H in an interstitial position in amorphous In-Ga-Sn-Zn oxide (In:Ga:Sn:Zn = 2:1:1:2), mean over sites by DFT-HSE06 (remark: a learned potential made the glass; probably too shallow; leaves out levels buried in the valence band, so may be too shallow) => filled Kohn-Sham level of H relative to the conduction band minimum (charge -1) -1.89 eV